Calculated properties

| compound | symmetry | case | functional | remark | γ_surf [J/m^2] |
|---|---|---|---|---|---|
| (101)-oriented MoCo3Al2 surface | P4/mmm | 10.5 Å thick film | PBEsol | - | 3.1 |
| BaMgAu | P4/nmm | (101) surface, 7.9 Å film | WC | doubtful: it includes the strain energy of another functional's geometry | 0.7 |
| (110)-oriented HfNi2Ga surface | Fm-3m | 4.2 Å thick film | PBEsol | - | 1.9 |
| (0001)-oriented V3N2 surface | R-3c | 9.4 Å thick film | r2SCAN | - | 2.9 |
| (001)-oriented LaNiCu2 surface | P-1 | 12.0 Å thick film | SG4 | doubtful: it includes the strain energy of another functional's geometry | 1.4 |
| RuAl2 | Fddd | (001) surface, 6.6 Å film | HSE06 | doubtful: it includes the strain energy of another functional's geometry | 2.2 |
| (110)-oriented L10 TaIr surface | - | 6.0 Å thick film | PBEsol | - | 3.2 |
| (110)-oriented NiAu4Cu5 surface | P4/mmm | 4.1 Å thick film | HSE06 | doubtful: it includes the strain energy of another functional's geometry | 1.3 |
| CrRu2 | C2/m | (100) surface, 9.3 Å film | HSEsol | doubtful: it includes the strain energy of another functional's geometry | 3.2 |
| Ca4PdIn | C2/c | (010) surface, 13.8 Å film | PET-MAD-S 1.6 (machine-learned potential) | - | 0.5 |
| (0001)-oriented Cs3Bi2Cl9 surface | P321 | 9.4 Å thick film | PET-OMAD-S+D3(BJ) (machine-learned potential) | doubtful | 0.2 |
| (100)-oriented LaPtGa2Al surface | Imm2 | 17.0 Å thick film | HSE06 | doubtful: it includes the strain energy of another functional's geometry | 1.4 |